1. Sr3Al5P in Amm2: DFT (r2SCAN) volume 25.8 Å³ per atom
2. TiTcO4 in P21/c: DFT (r2SCAN) shear modulus 102 GPa, Young's modulus 268 GPa
3. HfTcO4 in P2/c: DFT (r2SCAN) net moment 0.00 μB per atom
4. Cu3CdSbS5 in Pmn21: r2SCAN+rVV10 net moment 0.00 μB per atom
5. CuCo3O4 in C2/m: r2SCAN+U net moment 0.25 μB per atom
6. Fe21Ti9O40 in P1: r2SCAN+U volume 11.1 Å³ per atom
7. HfTi4Se10 in P-3m1: r2SCAN+rVV10 bulk modulus 36 GPa
8. PdGeSb2S6 in C2/m: r2SCAN+rVV10 volume 25.1 Å³ per atom